DFT results

gas-phase dissociation Zr(MeCp)(OMe) → Zr(MeCp) + OCH3
functional: PBE0-D3(BJ)//ωB97X-D3(BJ)
remark: not checked against measurements; a ground state's spin is unsure
dissociation energy at 0 K: 4.94 eV

gas-phase dissociation SbH2(NMe2) → SbH2 + NMe2
functional: PBE0-D3(BJ)//ωB97X-D3(BJ)
remark: not checked against measurements
dissociation energy at 0 K: 1.93 eV

gas-phase dissociation HfH(NMe2)3 → HfH(NMe2)2 + NMe2
functional: ωB97M-V//ωB97X-D3(BJ)
remark: not checked against measurements
dissociation energy at 0 K: 4.32 eV

the gas-phase dissociation SbH(NHMe)2 → SbH(NHMe) + NHMe
functional: r2SCAN-D4//ωB97X-D3(BJ)
remark: not checked against measurements
dissociation energy at 0 K: 2.19 eV